Simulation summary

Within r²SCAN, NaTaSi$_2$P$_4$ in R3m is found to have a density of 4.26 g/cm³, a cohesive energy of 4.43 eV/atom and a states at Fermi level of 0.196 per eV per atom.

Within r²SCAN, Co3GeSi5 in P3m1 is found to have a density of 5.61 g/cm³, an energy above competing phases of 57 meV/atom, a cohesive energy of 4.92 eV/atom and a states at Fermi level of 0.32 per eV per atom.

Within r2SCAN+rVV10, ScO(NO$_3$) in I4/m is found to have a density of 2.73 g/cm³, an energy above competing phases of 75 meV/atom and a cohesive energy of 5.14 eV/atom.

Within r2SCAN+rVV10, In$_4$As$_3$S in I$\bar{4}$2m is found to have a density of 5.19 g/cm³, an energy above competing phases of 112 meV/atom, a cohesive energy of 3.19 eV/atom and a states at Fermi level of 0.25 per eV per atom.

Within r²SCAN, CaTi7N8 in Fm-3m is found to have a density of 5.10 g/cm³, an energy above competing phases of 61 meV/atom, a cohesive energy of 6.38 eV/atom and a states at Fermi level of 0.41 per eV per atom.

Within r2SCAN+U, ZnMn$_{12}$Al$_7$Si$_{11}$O$_{44}$(AsO$_4$) in P1 is found to have a density of 4.31 g/cm³ and an energy above competing phases of 13 meV/atom.

Ba4Zr3TiO12 in I4mm was studied in r²SCAN, where its density equals 6.15 g/cm³, its energy above competing phases equals 10 meV/atom and its cohesive energy equals 6.74 eV/atom.

Within r²SCAN, Th$_3$IrIn$_5$ in P$\bar{6}$2m is found to have a density of 10.52 g/cm³, an energy above competing phases of 36 meV/atom, a cohesive energy of 4.68 eV/atom and a states at Fermi level of 0.43 per eV per atom.

RhPdZnBi in Cmcm was studied in GGA-PBEsol, where its density equals 11.98 g/cm³, its energy above competing phases equals 68 meV/atom and its states at Fermi level equals 0.42 per eV per atom.

Within r²SCAN, Ba$_2$LaSc$_4$In$_3$O$_2$ in I4/mmm is found to have a density of 5.31 g/cm³, an energy above competing phases of 91 meV/atom, a cohesive energy of 4.43 eV/atom and a states at Fermi level of 0.13 per eV per atom.

CaNiO$_3$ in Pnma was studied in r²SCAN, where its density equals 4.43 g/cm³, its energy above competing phases equals 7 meV/atom and its cohesive energy equals 4.97 eV/atom.

Within GGA-PBEsol, orthorhombic SrCeO$_3$ is found to have a density of 5.86 g/cm³ and an energy above competing phases of 28 meV/atom. In experiments on SrCeO3 (Pnma), the density is 5.81 g/cm³ (orthorhombic perovskite, 298 K, theoretical density from lattice parameters, X-ray diffraction).

Be4ThO6 in I-42m was studied in r²SCAN, where its density equals 6.06 g/cm³, its energy above competing phases equals 179 meV/atom and its cohesive energy equals 6.60 eV/atom.

Within r²SCAN, B2 TaW is found to have a density of 18.03 g/cm³, an energy above competing phases of 9 meV/atom, a cohesive energy of 8.06 eV/atom and a states at Fermi level of 0.78 per eV per atom.

Within r2SCAN+U+rVV10, CuSiO$_3$ in P4/mbm is found to have a density of 3.42 g/cm³ and an energy above competing phases of 109 meV/atom.

Sm2GeSb in Cmcm was studied in r²SCAN, where its density equals 7.33 g/cm³, its energy above competing phases equals 65 meV/atom and its states at Fermi level equals 0.38 per eV per atom.

Within r²SCAN, ScReN3 in Cmcm is found to have a density of 8.87 g/cm³, an energy above competing phases of 136 meV/atom, a cohesive energy of 5.96 eV/atom and a states at Fermi level of 0.28 per eV per atom.

Ca$_7$RuO$_7$ in P4/nmm was studied in r²SCAN, where its density equals 3.95 g/cm³, its cohesive energy equals 5.61 eV/atom and its states at Fermi level equals 0.094 per eV per atom.

Within r²SCAN, AcIrSe$_3$ in Pnma is found to have a density of 9.22 g/cm³, an energy above competing phases of 32 meV/atom and a cohesive energy of 4.99 eV/atom.

La$_5$Os$_2$Si$_2$Sb$_2$O$_3$Br in P4/nmm was studied in r2SCAN+rVV10, where its density equals 7.70 g/cm³, its energy above competing phases equals 16 meV/atom, its cohesive energy equals 6.34 eV/atom and its states at Fermi level equals 0.30 per eV per atom.

InSiS$_3$ in R$\bar{3}$ was studied in r2SCAN+rVV10, where its density equals 3.66 g/cm³, its energy above competing phases equals -4 meV/atom and its cohesive energy equals 4.06 eV/atom.

CsHf2ZrTiN5 in R3m was studied in r2SCAN+rVV10, where its density equals 8.75 g/cm³, its energy above competing phases equals 68 meV/atom, its cohesive energy equals 6.59 eV/atom and its states at Fermi level equals 0.17 per eV per atom.

Within GGA-PBEsol, Re$_2$B$_3$ in P$\bar{3}$m1 is found to have a density of 14.09 g/cm³, an energy above competing phases of 2 meV/atom and a states at Fermi level of 0.27 per eV per atom.

Pd$_2$Hg$_2$PbTe in Cmcm was studied in r²SCAN, where its density equals 11.23 g/cm³, its energy above competing phases equals 123 meV/atom, its cohesive energy equals 2.56 eV/atom and its states at Fermi level equals 0.26 per eV per atom.